First-principles data

| crystal | symmetry | system | method | remark | surface energy σ [J/m^2] |
|---|---|---|---|---|---|
| Ag2GaAl6 | C2/m | (100) surface, 16.9 Å film | HSE06 | doubtful: it includes the strain energy of another functional's geometry | 1.0 |
| CoIrHfSc(110) | F-43m, No. 216 | 6.7-Å-thick slab | r²SCAN | - | 2.1 |
| Pd2Mo(0001) | R-3m, No. 166 | 20.2-Å-thick slab | rVV10 | - | 1.4 |
| ScZnIn2 | Cmcm | (001) surface, 7.4 Å film | mBEEF | doubtful: it includes the strain energy of another functional's geometry | 0.8 |